Simulation summary

monoclinic Hg2MoTe2O8 (C2/c) / DFT-HSE06 / average volume per atom 24.9 Å^3/atom
hexagonal YRh6Si4 (P-6m2) / DFT-PBEsol / Allen–Dynes logarithmic average frequency 21.2 meV / λ × mean-squared phonon energy 157 meV²
tetragonal SrPdGe3 (I4mm) / r2SCAN, from the optical spectrum / Drude plasma frequency 5.26 eV
K2ScReO6 (P4mm) / r2SCAN, of the electrons alone, at long wavelengths / refractive index n 2.175 / birefringence 0.044